Simulation summary

ZnVCl₄ (P2/m, #10) | r2SCAN+U+rVV10 | magnetic moment 0.0 μB/atom
Ti₄MnPd₃ (P4/mmm, #123) | r2SCAN | magnetic moment 0.0 μB/atom
USCl3 (Imma) | r2SCAN+rVV10 | magnetic moment 0.0 μB/atom
GdY₂Mg₃ZnTl₂ (Amm2, #38) | r2SCAN | magnetic moment 0.0 μB/atom
YScIn₂ (P4/mmm, #123) | r2SCAN | magnetic moment 0.0 μB/atom
Ni₂RuPd (P4/mmm, #123) | r2SCAN | magnetic moment 0.0 μB/atom
K3Mg2CoF9 (P-3m1) | r2SCAN+U | magnetic moment 0.2 μB/atom
Y₆Al₂Bi (Immm, #71) | r2SCAN | magnetic moment 0.0 μB/atom
Ba₅PuN₄H₂ (Amm2, #38) | r2SCAN | magnetic moment 0.3 μB/atom
Ti₆MoFe₅ (Immm, #71) | r2SCAN | magnetic moment 0.2 μB/atom
Al₂PuBr₈ (C2/c, #15) | r2SCAN+rVV10 | magnetic moment 0.5 μB/atom
ScHf₅Fe₆ (Immm, #71) | r2SCAN | magnetic moment 0.0 μB/atom
Sr₅Rh₂Sb (I4/mcm, #140) | r2SCAN | magnetic moment 0.1 μB/atom
Ca₂NiCuN (P4/mmm, #123) | r2SCAN | magnetic moment 0.0 μB/atom
Ba7CoV6O21Cl4 (Cmcm) | r2SCAN+U | magnetic moment 0.1 μB/atom
ZnRuTeO₆ (P4₂nm, #102) | r2SCAN | magnetic moment 0.0 μB/atom
YZrCu₃ (Cmcm, #63) | r2SCAN | magnetic moment 0.1 μB/atom
Li₃MnPtO₆ (C2, #5) | r2SCAN | magnetic moment 0.0 μB/atom
CeAuZn (Pnma, #62) | r2SCAN | magnetic moment 0.0 μB/atom
LiY₂MnS₅ (Cmc2₁, #36) | r2SCAN | magnetic moment 0.0 μB/atom
Y4RhSn (C2/c) | r2SCAN | magnetic moment 0.0 μB/atom
VNi₁₅Cu₄ (P4/mmm, #123) | r2SCAN | magnetic moment 0.3 μB/atom
Rb₃MgPa₃S₈ (R-3m, #166) | r2SCAN+rVV10 | magnetic moment 0.3 μB/atom
V₄Mn₅Zn (P4/mmm, #123) | r2SCAN | magnetic moment 0.0 μB/atom